DFT results

PBEsol+D3 gives Cs4AgAuBi2 [C2/m] a formation energy referenced to the Cmcm phases of Cs2AuBi and Cs2AgBi of 1.534 meV per atom.